According to r2SCAN, mercury replacing germanium in rutile germanium dioxide (spin state with total moment 0 μB for defect charge +2 and 1 μB for defect charge +1) (remark: a lower electronic state was found; one charge would lose its carrier to a band; the carrier changes its orbital on the way; such barriers missed their lab check, and real ones can be far lower) has a hole capture barrier from Marcus theory (initial charge state +1) of 0.51 eV. At the ωB97X-D3(BJ) level, the transition state of the gas-phase ligand exchange Nb(N(CH3)2)5 + Al(CH3)3 → Nb(N(CH3)2)4(CH3) + Al(N(CH3)2)(CH3)2 (singlet path) shows a modulus of the imaginary frequency ω‡ of 148 cm^-1, a d(Nb–Al) of the additional bond between the reactants of 2.92 Å, a Mayer bond order of the additional Nb–Al bond between the two reactants of 0.14, a d(N–Al) of the additional bond between the reactants of 2.35 Å, a Mayer bond order of the additional N–Al bond between the two reactants of 0.30 and a Hirshfeld charge of the first reactant fragment of 0.25 e. According to r2SCAN+rVV10, the band of the bend of CH bonded to two C and Hf (mixed with the C-C stretch of CH bonded to two C and Hf; the 4th highest in wavenumber of 6 such; 4 modes per cell) at the reacting site before the step O-Hf(C5H5)2Cl* + H2O → O-Hf(C5H5)2(OH)* + HCl (earlier: HfCp2Cl2 binds at O-H and loses Cl as HCl) on α-cristobalite SiO2(101) slab bearing 4.9 single silanols (≡Si-OH) per square nanometer of surface (cell covering 1.6 square nanometres) (remark: not checked against measurements) has an infrared band strength per cell for out-of-plane polarisation of 43 km/mol. At the ωB97M-V//ωB97X-D3(BJ) level, the gas-phase dissociative electron attachment e⁻ + PdF(acac) → Pd(acac)⁻ + F (acac: acetylacetonato) (remark: not checked against measurements) shows a 0 K thermochemical threshold energy of 2.60 eV. According to r2SCAN with a full core hole, an O atom (neighbours Zn at 1.97 Å (which has 4 O), Zn at 2.01 Å (4 O), In at 2.15 Å (6 O), Zn at 2.20 Å (4 O); 3.18 Å from the defect) at an O vacancy (charge 0; the missing O was bonded to 2 In and 2 Zn; nearest metals In at 1.7 Å, Zn at 2.1 Å, Zn at 2.4 Å, In at 2.6 Å and Zn at 3.2 Å) in indium zinc oxide (amorphous, 1 In per 2 Zn) (convolved with a 1 eV broadening function, energies calibrated on the observed peak of ZnO) (remark: such values missed their lab check; a learned potential made the glass; it may ionize in a larger cell) has an O K-edge XANES onset energy at σ = 0.25 Mb of 531.59 eV, a centre of gravity of the oxygen K-edge X-ray absorption spectrum over 528–548 eV of 538.47 eV, an O K-edge XAS peak position (1st of 4 peaks) of 533.0 eV, an absorption peak position E_peak at the O K edge (peak 2 of 4) of 536.8 eV, an energy of the 3rd of 4 peaks in the O K-edge XAS spectrum of 539.0 eV and an oxygen K-edge absorption peak energy (4th of 4 peaks) of 543.8 eV. According to r2SCAN+rVV10 on rescaled r2SCAN geometries, interstitial boron in Mo2C (dimolybdenum carbide) [Pbcn] (B2H6 and H2 partial pressures of 1 bar each, compound formation neglected) (remark: not checked against measurements; beyond the dilute limit, so only a formal value) has a base-10 logarithm of the solid solubility of boron at 400 °C in atoms per matrix atom of 0.5 and a base-10 logarithm of the solid solubility of boron at 800 °C in atoms per matrix atom of 2.2. At the ωB97M-V/SMD//B3LYP-D4 level, the aqueous oxidation of the Ge-Ge bond of GeH-Ge at a corner of a ten-atom cage cut from germanium and capped with H, as on a (111) face (a cluster model of germanium) by HO2⁻ (3 further explicit waters, etchant at 1 mol/L, multistep oxidation) (remark: this method missed its lab check) shows a ΔEel(separated reactants → reactant complex) of -32.7 kJ/mol, an intermediate (bond intact) ΔEel vs. infinitely separated reactants of 45.8 kJ/mol, an electronic energy of the second transition state relative to the separated reactants, Ge-O forms, Ge-Ge breaks, O-O breaks and H transfer of 60.0 kJ/mol and an Eel(product complex) − Eel(separated reactants) of -351.5 kJ/mol. At the HSE06 level, a regular Si-Si bond with added N near the interface of SiO2 on Si0.75Ge0.25(001) strained to Si (1.6 Å into the Si0.75Ge0.25 from interface 1) (remark: one site in one model; its rebonding leaves an atom further out short of a bond) shows a total spin magnetic moment (q = 0) of 1 μ_B, a shortest interatomic distance from the N atom to a bonded neighbour, Si, charge state 0 of 1.724 Å, a net atomic charge on the N atom from IAO population analysis, charge state 0 of -1.10 e and a Hirshfeld spin moment of the Ge atom carrying the most spin, charge state 0 of 0.34 μ_B. At the r2SCAN-D4/SMD//B3LYP-D4 with no outer waters level, the solution-phase exchange [Ta(C2O4)(OH)4]⁻ + C2H2O4 ⇄ [Ta(C2O4)2(OH)2(H2O)]⁻ + H2O (solvent: water) (ligand, in any protonation state: oxalate) (remark: not checked against measurements, and ωB97M-V/SMD's mean absolute error on binding constants is 9.3 log units) shows a log10(Keq) at T = 25 °C of 6.0. At the rev-vdW-DF2 level, the reaction Si2Cl6* → SiCl2SiCl3* + Cl* on Si-terminated TaSi2(10-12) precovered with 15.7 F per nm² (1.53 nm² cell) (remark: this method missed its lab check on clean surfaces' barriers; the layer has a lower arrangement that the search missed; the barrier may be far too high, as the path may not begin at the reactant's lowest pose; the surface itself rearranges; counts from the reactant's rearranged layer; the top may be too high, as its layer is in a higher form than the reactant's; the search may have missed a lower arrangement of the layer; may include a further rebuilding of the surface; no saddle was found on the path) shows a barrier along the proposed path, relative to the gas-phase reactant of 1.98 eV and a shift in the gas-referenced energy maximum of the proposed path relative to the clean surface of 2.19 eV. At the optB88-vdW//rev-vdW-DF2 level, the reaction acac* → CH3C(O)CHC(CH2)O* + H* on Al/Cu-terminated η2-CuAl(001) (axes b < c < a) (acac: acetylacetonate) (remark: not checked against measurements) shows a reaction energy E_rxn, non-interacting separate adsorbates of -0.51 eV. At the PBEsol level, Pb-alloyed SrTiO3 perovskite with 2 Pb on the Sr sublattice per 8 formula units (single SQS cell, stress σ = 0, SG Pm, pseudocubic setting with a ≤ b ≤ c) (remark: not checked against measurements; the cell is polar, so this may be a frozen ferroelectric's response; its symmetry isn't settled; omits the quantum motion that keeps real SrTiO3 non-polar; includes local shifts around the defects) shows a P_ion (formal charges) of 21.7 μC cm⁻².